Computed values

[DFT-r2SCAN] V_O decorated with 2 H near the interface between SiO2 and the (11-20) face of 4H-SiC, 0.6 Å into the a-SiO2 from interface 1 (remark: one site in one model; a nearby site is lower; a lower state of another sort isn't counted; not checked against measurements): binding energy (positive if bound) relative to 2 free H atoms (charge +2 before and after) = 6.41 eV
[HISS] an O vacancy with added 2 H near the interface of amorphous ZrO2 on amorphous SiO2, 1.2 Å into the amorphous ZrO2 from interface 1 (remark: one site in one model; the defect moves or rebonds away from this site; a lower structure may be missing; the passivant doesn't stay bonded at the defect; a nearby site is lower; a lower state of another sort isn't counted; not checked against measurements): binding energy (positive if bound) relative to 2 free H atoms (Fermi level at the VBM of amorphous ZrO2) = 11.10 eV, binding energy (positive if bound) relative to 2 free H atoms (Fermi level at mid-gap of amorphous ZrO2) = 5.25 eV
[DFT-r2SCAN] O-vacancy–2H complex near the interface of an Al2O3 overlayer on GaN(0001), 0.8 Å into amorphous Al2O3 from interface 1 (Ga face, (0001), of GaN) (remark: one site in one model; a lower structure may be missing; the passivant doesn't stay bonded at the defect; a nearby site is lower; a lower state of another sort isn't counted; not checked against measurements): binding energy (positive if bound) relative to 2 free H atoms (Fermi level at the VBM of GaN) = 5.42 eV
[DFT-HSE06] V_O with 2 added H near the a-Hf0.5Zr0.5O2/a-SiO2 interface, 1.2 Å into the a-Hf0.5Zr0.5O2 from interface 1 (remark: one site in one model; a nearby site is lower; a lower state of another sort isn't counted; a lower structure may be missing; the passivant doesn't stay bonded at the defect; its depth differs with its charge; not checked against measurements): binding energy (positive if bound) relative to 2 free H atoms (Fermi level at the VBM of amorphous Hf0.5Zr0.5O2) = 10.06 eV
[HISS] a regular As-As bond with added 2 H near the interface of Al2O3 on As-terminated GaAs(001), 1.0 Å into the GaAs from interface 1, the upper As-terminated (001) face of GaAs against Al2O3 (remark: one site in one model; not checked against measurements): binding energy (positive if bound) relative to 2 free H atoms (charge 0 before and after) = 4.49 eV, binding energy (positive if bound) relative to 2 free H atoms (Fermi level at the VBM of GaAs) = 4.49 eV, binding energy (positive if bound) relative to 2 free H atoms (Fermi level at mid-gap of GaAs) = 4.49 eV, binding energy (positive if bound) relative to 2 free H atoms (Fermi level at the CBM of GaAs) = 4.49 eV
[HISS] V_O+2H defect near the interface of Al2O3 on In0.5Ga0.5As(001) with an As-terminated surface, 1.0 Å into the amorphous Al2O3 from interface 1, the upper (001) face of In0.5Ga0.5As terminated in arsenic, against Al2O3 (remark: one site in one model; includes a wider rearrangement of the stack; not checked against measurements): binding energy (positive if bound) relative to 2 free H atoms (charge 0 before and after) = 4.49 eV, binding energy (positive if bound) relative to 2 free H atoms (Fermi level at the VBM of In0.5Ga0.5As) = 4.49 eV, binding energy (positive if bound) relative to 2 free H atoms (Fermi level at mid-gap of In0.5Ga0.5As) = 4.49 eV, binding energy (positive if bound) relative to 2 free H atoms (Fermi level at the CBM of In0.5Ga0.5As) = 4.49 eV
[DFT-HSE06] V_N–2H complex near the Si3N4/Si(001) interface, 2.1 Å into the a-Si3N4 from interface 1 (remark: one site in one model; the defect moves or rebonds away from this site; includes a wider rearrangement of the stack; not checked against measurements): binding energy (positive if bound) relative to 2 free H atoms (Fermi level at mid-gap of Si) = 5.39 eV, binding energy (positive if bound) relative to 2 free H atoms (Fermi level at the CBM of Si) = 6.52 eV
[DFT-HSE06] V_O with 2 added H near the a-Al2O3/a-SiO2 interface, 0.5 Å into the a-SiO2 from interface 1 (remark: one site in one model; a lower state of another sort isn't counted; includes a wider rearrangement of the stack; not checked against measurements): binding energy (positive if bound) relative to 2 free H atoms (charge +2 before and after) = 6.40 eV
[DFT-HSE06] O vacancy with added 2 H near the interface of La-doped HfO2/SiO2 on Si(001), at 0.2 Å from interface 2 into a-HfO2 (first SiO2/a-HfO2 interface) (remark: one site in one model; includes a wider rearrangement of the stack; a lower structure may be missing; not checked against measurements): binding energy (positive if bound) relative to 2 free H atoms (charge +2 before and after) = 4.18 eV, binding energy (positive if bound) relative to 2 free H atoms (Fermi level at mid-gap of Si) = 4.18 eV, binding energy (positive if bound) relative to 2 free H atoms (Fermi level at the CBM of Si) = 4.50 eV
[DFT-r2SCAN] V_O + 2 H near the m-HfO2(001)/a-SiO2 interface, distance to interface 1 = 5.9 Å, in m-HfO2 (remark: one site in one model; the passivant doesn't stay bonded at the defect; not checked against measurements): binding energy (positive if bound) relative to 2 free H atoms (Fermi level at the VBM of monoclinic HfO2) = 8.06 eV
[DFT-HSE06] V_O with 2 added H near the a-SiO2/a-InGaZnO4 interface, 3.1 Å into the a-InGaZnO4 from interface 2 (remark: one site in one model; a lower structure may be missing; not checked against measurements): binding energy (positive if bound) relative to 2 free H atoms (charge +2 before and after) = 5.68 eV
[HISS] V_O–2H complex near the HfO2/Si(001) interface, located 2.7 Å into the amorphous HfO2 film from interface 1, the upper (001) silicon surface (remark: one site in one model; a nearby site is lower; a lower state of another sort isn't counted; a lower structure may be missing; not checked against measurements): binding energy (positive if bound) relative to 2 free H atoms (charge +2 before and after) = 5.03 eV, binding energy (positive if bound) relative to 2 free H atoms (Fermi level at mid-gap of Si) = 5.03 eV, binding energy (positive if bound) relative to 2 free H atoms (Fermi level at the CBM of Si) = 5.51 eV
[DFT-HSE06] N-vacancy–2H complex near the interface of a Si3N4 overlayer on the polar GaN faces, 1.5 Å into amorphous Si3N4 from interface 1 (Ga face, (0001), of GaN) (remark: one site in one model; the defect moves or rebonds away from this site; not checked against measurements): binding energy (positive if bound) relative to 2 free H atoms (charge +1 before and after) = 5.70 eV, binding energy (positive if bound) relative to 2 free H atoms (charge -1 before and after) = 4.75 eV, binding energy (positive if bound) relative to 2 free H atoms (Fermi level at mid-gap of GaN) = 5.70 eV, binding energy (positive if bound) relative to 2 free H atoms (Fermi level at the CBM of GaN) = 4.75 eV
[DFT-r2SCAN] Ga vacancy with added 2 H near the interface of Si3N4 on the polar faces of Al0.25Ga0.75N, 3.2 Å deep in Al0.25Ga0.75N, measured from interface 1, its cation face (0001) adjoining Si3N4 (remark: one site in one model; the defect moves or rebonds away from this site; not checked against measurements): binding energy (positive if bound) relative to 2 free H atoms (Fermi level at the VBM of Al0.25Ga0.75N) = 8.66 eV
[DFT-HSE06] an O vacancy with added 2 H near the interface of amorphous HfO2 on amorphous InGaZnO4, 2.0 Å into the amorphous InGaZnO4 from interface 2 (remark: one site in one model; a nearby site is lower; a lower state of another sort isn't counted; a lower structure may be missing; the passivant doesn't stay bonded at the defect; not checked against measurements): binding energy (positive if bound) relative to 2 free H atoms (charge +2 before and after) = 5.17 eV, binding energy (positive if bound) relative to 2 free H atoms (Fermi level at the VBM of amorphous InGaZnO4) = 10.59 eV, binding energy (positive if bound) relative to 2 free H atoms (Fermi level at mid-gap of amorphous InGaZnO4) = 7.97 eV, binding energy (positive if bound) relative to 2 free H atoms (Fermi level at the CBM of amorphous InGaZnO4) = 5.35 eV
[r²SCAN+rVV10] V_O carrying 2 extra H atoms near the amorphous HfO2/single-layer WS2 interface, 1.1 Å into the a-HfO2 from interface 1 (remark: one site in one model; not checked against measurements): binding energy (positive if bound) relative to 2 free H atoms (charge +1 before and after) = 4.47 eV